Mo on the C site in 4H-SiC (space group P6₃mc, no. 186) (4H structure, Mo relaxed to an interstitial-like position next to the vacant hexagonal carbon site, defect charge +2, excluding scattering by free carriers, mean over crystal directions) was studied in r2SCAN + T-matrix and Boltzmann transport (remark: this method missed its lab check on dopants that give free carriers; the defect's scattering is probably a little low; rough, as it's largely extrapolated to long waves), where its lattice thermal conductivity at 300 K (1e21 defects/cm³) equals 42.0 W/(m K).